{"compound": "tetragonal ordered CsBaAs0.5Sb0.5", "space_group": "P4mm, no. 99", "system": "at 1 GPa", "method": "PET-OMAD-S (machine-learned potential)", "average volume per atom [Å3/atom]": 44}
{"compound": "monoclinic TaLaBa2O6", "space_group": "C2/m, no. 12", "method": "r²SCAN", "average volume per atom [Å3/atom]": 16}